Simulation summary

Task: estimate the r2SCAN+rVV10 result for the etch step (*O)2SiF2 + HCl(g) → (*O)SiClF2 + *OH (HCl breaking the Si-O back bond; once the site has reacted with 1 HF) on α-cristobalite SiO₂(101) with 4.9 NH₂ per nm² (computational cell spanning 1.63 nm² in the surface plane) (remark: the surface is metastable, as it has a lower form; charges from the smooth valence density).
Answer: summed Bader partial charge of the atoms supplied by the gas (after reaction, before product desorption) -0.07 e